{"compound": "Ru(PF3)5/(CH3)3CNH2 thermal ALD process for Ru on Ru(0001)", "system": "doses: 10 Pa for 2 s then 100 Pa for 10 s, with 5 s purges", "method": "a mean-field microkinetic model on r2SCAN+rVV10//rev-vdW-DF2 (worse than guessing on published processes)", "remark": "this model missed its lab check; no growth of Ru, with solid C favoured; that may be false, as this functional puts deposition too far uphill", "net GPC (Ru, 100 °C) [atoms/nm²]": 0.00, "net GPC (Ru, 200 °C) [atoms/nm²]": 0.00, "net GPC (Ru, 300 °C) [atoms/nm²]": 0.00, "net GPC (Ru, 400 °C) [atoms/nm²]": 0.00}